Crystal & System & Theory & Remark & Result \\
\hline
alpha-quartz SiO$_{2}$ & ($\mathrm{Cu_{i}}$ + $\mathrm{C_{O}}$) complex, charge -1, atom: Cu with 2 O at 1.79 to 1.87 Å, part of the defect & HSE06 ΔSCF on r2SCAN geometries & such values missed their lab check, which had only other elements & Cu 2p core-level shift with respect to the copper interstitial in the +1 charge state -2.45 eV \\
isolated Sb⁰–Bi⁰ atom pair & lowest-energy electronic solution found, interaction potential in units of the bare nucleus–nucleus Coulomb energy & scalar-relativistic r2SCAN & not checked against measurements; lacks spin-orbit coupling, which matters here & screening function φ(2 Å) 9.97e-05; screening function φ(2.2 Å) -2.78e-05; screening function φ(2.4 Å) -8.68e-05 \\